* PdNiAs (P6̄2m): HSE12s density of electronic states g(E) within roughly 0.4 eV on either side of the Fermi level 0.319 states/eV per atom
* LiVF₆ (C2/m), -2.4% uniaxial deformation along [001]: r²SCAN+D3(BJ) static dielectric constant 7.3
* ZnHg4SSeTe3 (Cm): GGA-PBEsol frequency of the lowest Γ-point optical mode (negative values denote imaginary frequencies) 16.01 1/cm
* YAuF₆ (R3̄): rev-vdW-DF2+U+SOC density of electronic states g(E) within roughly 0.2 eV on either side of the Fermi level 0.955 states/eV per atom
* Ca2In2S5 (P-3m1), -1.6% biaxial strain in the (0001) plane: PET-MAD-S 1.6+D3(BJ) (machine-learned potential) strain energy per atom 4.081 meV per atom, ⟨σ∥⟩ (tension positive) -1.674 GPa
* B₂NP (I4̄2d): PET-MAD-S 1.6 (machine-learned potential) cell volume per atom 8.6 A^3/atom
* Sc₃AlO (Pm3̄m): r²SCAN-L density of electronic states g(E) within roughly 0.2 eV on either side of the Fermi level 0.685 states/eV per atom
* Mg₄Te₇O (R3): LDA formation energy per atom -0.73 eV per atom